{"compound": "LaOCl(001) (P4/nmm)/Sr2PdO3(001) (Immm) interface", "method": "r2SCAN+rVV10", "separation work [J m⁻²]": 0.45, "shortest distance across the interface [Å]": 2.96, "dipole potential step across the interface [eV]": 0.50}
{"compound": "ThOTe(001) (P4/nmm)/Lu2O3(110) (Ia-3) interface", "method": "r2SCAN+rVV10", "separation work [J m⁻²]": 0.40, "shortest distance across the interface [Å]": 3.00, "dipole potential step across the interface [eV]": 0.29}
{"compound": "YIr2(100) (Fd-3m)/Nb(100) (Im-3m) interface", "method": "r2SCAN+rVV10", "separation work [J m⁻²]": 5.00, "shortest distance across the interface [Å]": 2.47, "contact potential difference Φ(YIr2) − Φ(Nb) [eV]": 1.18}
{"compound": "NiAl(111) (Pm-3m)/GdGaO3(110) (Pnma) interface", "method": "r2SCAN+rVV10", "remark": "this method failed a lab check: work of separation", "separation work [J m⁻²]": 2.03}